First-principles data

According to r²SCAN, Al2InGaTeSeS2 [Pm] (remark: doubtful: the cell and its end members may not have kept one structure) has an energy of mixing ΔE_mix (reference states: In3GaTeSeS2 and Al3GaTeSeS2, both in space group Pm) of -0.858 meV atom⁻¹.